Calculated properties

monoclinic hafnium oxide, Sn dopant on a Hf site complexed with a Sn dopant on a Hf site, in its lowest form at each charge by r2SCAN meta-GGA (remark: not checked against measurements) -> relaxation volume in charge state 0 1.0 Å³, formation energy sensitivity to equibiaxial tensile strain in the (001) plane for the defect with charge 0, ∂E<sub>form</sub>/∂ε 45 meV/%, dE_f/dε (uniaxial stress ∥ [100], tensile ε > 0, q = 0) -4 meV/%
corundum (alumina), Hf dopant on an Al site complexed with an Al vacancy, in its lowest form at each charge by r2SCAN meta-GGA (remark: not checked against measurements) -> relaxation volume at charge -2, Fermi level at the top of the valence band 13.6 Å³, relaxation volume at charge -2, Fermi level at the bottom of the conduction band -2.3 Å³, strain derivative of the defect formation energy, dE_f/dε, for biaxial tension in the (001) plane, q = -2, E<sub>F</sub> at the VBM -389 meV/%, strain sensitivity of the defect formation energy under [100] uniaxial tensile stress, signed minimum over orientations (q = -2, Fermi level at VBM) -166 meV/%, max ∂E<sub>form</sub>/∂ε for [100] uniaxial stress, tension positive, maximum taken over orientations, charge state q = -2, ε<sub>F</sub> = VBM -87 meV/%